Simulation summary

1. (1 0 0)-oriented ordered InAs0.6Sb0.4 surface in #119, 6.7-Å-thick slab: PBEsol E_vac − E_CBM 4.53 eV
2. (1 1 0)-oriented B2 CaCd surface in #221, 8.0-Å-thick slab: RPBE (remark: doubtful: it includes the strain energy of another functional's geometry) γ_surf 0.69 J m-2
3. cadmium telluride (CdTe), thin film exposing the (10-10) face, ~12 Å thick: SCAN computed electronic band gap 1.42 eV
4. Bi2OS2, P substitutional on S (P_S) (1-fold site) in a sheet, P doping level: 12.5%: r²SCAN out-of-plane distance between the outermost atoms 11.27 Å, mean nearest-neighbor distance d_NN of the dopant site 2.570 Å, relative change in area per atom -0.882 %
5. A15 trichromium silicide, Ti substitutional on Cr (Ti_Cr), 1 out of 24: LAK electronic DOS in a window of about ±0.4 eV centered on the Fermi energy 0.612 states/eV per atom
6. OS3Zn4 in #221: PBEsol mean atomic volume 14.3 Å3/atom
7. ordered InSe0.5S0.5 in #187: PBE+D3 computed largest spacing between adjacent energy levels near the Fermi level 0.569 eV, computed energy gap between occupied and unoccupied states 0.569 eV
8. cubic sodium bismuthide, Sb substitutional on Bi (Sb_Bi), 1 out of 8: r²SCAN (remark: doubtful: it includes the strain energy of another functional's geometry) substitutional energy -0.24 eV
9. sodium niobate (NaNbO3) in #161, (11-20) facet, 5.4-Å-thick slab: LDA E_vac − E_CBM 2.56 eV
10. yttrium aluminum tin germanide (Y2AlSnGe2) in #12, (1 0 0) facet, 5.2-Å-thick slab: AM05 electronic DOS in a window of about ±0.2 eV centered on the Fermi energy 0.367 states/eV per atom
11. (11-20)-oriented ilmenite-type magnesium metagermanate surface, 9.8-Å-thick slab: LDA ionisation energy 7.26 eV
12. tetragonal BiOBr in P4/nmm, sheet, 3 layers: HSE06@PBE E_vac − E_CBM 4.65 eV